Computed values

According to DD-PBE0 on HSE06 geometries, Sn on Si's site next to interstitial Cu in α-quartz SiO2 (P3221) (charge +2, spin 1/2, about C1 symmetry, nucleus: O with 2 Si at 1.65 to 1.67 Å and 1 Cu at 2.22 Å, 2.22 Å from the atom with the most spin) (remark: the sign means little, as η is near 1) has an oxygen-17 quadrupole coupling constant (QCC) of -4.76 MHz. According to DD-PBE0 on HSE06 geometries, a substitutional nitrogen impurity at the oxygen site complexed with a substitutional tantalum impurity at the hafnium site (N_{O}–Ta_{Hf}) in monoclinic HfO₂ (P2₁/c) (charge +1, spin 1/2, on the O site with 3 Hf at a mean 2.08 Å, about C1 symmetry, nucleus: O with 3 Hf at 2.05 to 2.13 Å, 2.79 Å from the atom with the most spin) (remark: this charge is never the stable one; the sign means little, as η is near 1) has an oxygen-17 quadrupole coupling constant (QCC) of 0.61 MHz. At the HSE06 level, La on Zr's site next to W on Hf's site in HfZrO4 (Pc) (polar orthorhombic phase, Hf and Zr in alternate (001) planes, charge -3, spin 1, about C1 symmetry, nucleus: O with 1 Hf at 2.02 Å, 1 W at 2.10 Å and 1 La at 2.40 Å, 2.1 Å from the atom with the most spin) (remark: the sign means little, as η is near 1) shows an oxygen-17 quadrupole coupling constant (QCC) of -2.33 MHz and an asymmetry parameter η of 0.93. According to r²SCAN on HSE06 geometries, a substitutional mercury impurity at the aluminum site (Hg_{Al}) in α-Al₂O₃ (R-3c) (charge +2, spin 1/2, about C1 symmetry, nucleus: O with 4 Al at 1.86 to 1.98 Å, 2.53 Å from the atom with the most spin) has an oxygen-17 quadrupole coupling constant (QCC) of 1.74 MHz and a Voronoi spin population of the atom of 0.053 electrons.